DFT results

At the HSE06+D3 level, C10H6S2 (No. 2) shows a longest S bond length in the first coordination shell of 1.728 angstrom. At the r²SCAN+D3(BJ) level, S (P21/c) (+1% biaxial strain in the (010) plane) shows a longest S bond length in the first coordination shell of 2.200 angstrom. According to HSE06, Zn6S2Te3Se (No. 1) has a longest S bond length in the first coordination shell of 2.416 angstrom. According to r2SCAN, CdHg3STe3 (No. 38) (biaxial ε∥ = +2%, (001) plane) has a longest S bond length in the first coordination shell of 2.660 angstrom and a lattice strain Δd/d0 of the (001) planes of -2.965 %. According to r²SCAN+rVV10, PbSnS2 (No. 38) (biaxial ε∥ = +0.5%, (001) plane) has a longest S bond length in the first coordination shell of 2.935 angstrom and a lattice strain Δd/d0 of the (001) planes of -0.225 %. According to HSE06, RbKH2S2O6 (No. 1) (-1.5% strain applied along the [001] axis) has a longest S bond length in the first coordination shell of 1.621 angstrom and an avg. transverse strain εT of 0.375 %. According to r2SCAN, Ag2Te2S (No. 12) (+1.5% strain applied along the [010] axis) has a longest S bond length in the first coordination shell of 2.721 angstrom and an avg. transverse strain εT of -0.616 %. According to r²SCAN+D3(BJ), C28H30O2S2 (No. 2) (at 3 gigapascals) has a longest S bond length in the first coordination shell of 1.739 angstrom and a relative volume change of -13.96 %. At the r²SCAN+D3(BJ) level, orpiment (diarsenic trisulfide) (-2.4% strain applied along the [001] axis) shows a longest S bond length in the first coordination shell of 2.286 angstrom and an avg. transverse strain εT of 1.196 %. According to r2SCAN, Pb3SnS4 (No. 65) (at 6 gigapascals) has a longest S bond length in the first coordination shell of 2.922 angstrom and a relative volume change of -8.481 %. According to r2SCAN, AgHgSI (No. 51) has a longest S bond length in the first coordination shell of 2.542 angstrom. At the HSE06 level, PbCd3S4 (Pm) (+2.25% biaxial strain in the (001) plane) shows a longest S bond length in the first coordination shell of 2.958 angstrom and a lattice strain Δd/d0 of the (001) planes of -3.027 %. At the r²SCAN+D3(BJ) level, Ta5S8 (C2/m) (at 4.5 GPa) shows a longest S bond length in the first coordination shell of 2.516 angstrom and a relative volume change of -4.788 %. At the PBEsol level, U2CoS5 (C2/c) (+1.5% biaxial strain in the (001) plane) shows a longest S bond length in the first coordination shell of 2.732 angstrom and a lattice strain Δd/d0 of the (001) planes of -1.117 %. At the HSE06+D3 level, CH4N2S (P21/c) (at 4 GPa) shows a longest S bond length in the first coordination shell of 1.613 angstrom and a relative volume change of -17.34 %. According to HSE06, MgBeZn4S6 (No. 8) (-2% strain applied along the [100] axis) has a longest S bond length in the first coordination shell of 2.440 angstrom and an avg. transverse strain εT of 0.589 %. According to r²SCAN+D3(BJ), C10H4N2S2 (No. 14) (biaxial ε∥ = +3%, (010) plane) has a longest S bond length in the first coordination shell of 1.728 angstrom. According to HSE06, Ba2YInAg2S2Se4 (No. 12) (+0.75% strain applied along the [100] axis) has a longest S bond length in the first coordination shell of 3.142 angstrom and an avg. transverse strain εT of -0.174 %. At the HSE06 level, Ag2SnS2Te (No. 36) (+0.5% strain applied along the [100] axis) shows a longest S bond length in the first coordination shell of 2.582 angstrom and an avg. transverse strain εT of -0.153 %. At the r2SCAN level, Mg2Ge3ZnS6 (No. 10) (at 9 gigapascals) shows a longest S bond length in the first coordination shell of 2.571 angstrom and a relative volume change of -9.341 %. At the r2SCAN level, Pd3S (No. 63) (-3% strain applied along the [100] axis) shows a longest S bond length in the first coordination shell of 2.344 angstrom and an avg. transverse strain εT of 1.420 %. According to HSE06+D3, AsS2 (No. 12) (+2% strain applied along the [010] axis) has a longest S bond length in the first coordination shell of 2.214 angstrom and an avg. transverse strain εT of -0.395 %. According to rev-vdW-DF2, PdS2O5 (No. 15) (biaxial ε∥ = +2.4%, (010) plane) has a longest S bond length in the first coordination shell of 1.701 angstrom and a lattice strain Δd/d0 of the (010) planes of -2.702 %. According to HSE06, Cu2HgSiSeS2Te (No. 8) (+3% strain applied along the [001] axis) has a longest S bond length in the first coordination shell of 2.353 angstrom and an avg. transverse strain εT of -0.973 %.